{"compound": "triclinic Ag1 Cd1 Cu1 S3 Se1 Sn1", "space_group": "P1, no. 1", "method": "r2SCAN", "maximum first-shell Sn–neighbour separation r_max [angstrom]": 2.556}
{"compound": "monoclinic Si3 Sn1", "space_group": "Cm, no. 8", "system": "-1.5% biaxial strain in the (001) plane", "method": "HSE06", "maximum first-shell Sn–neighbour separation r_max [angstrom]": 2.592, "εzz (z normal to the (001) plane) [%]": 0.979}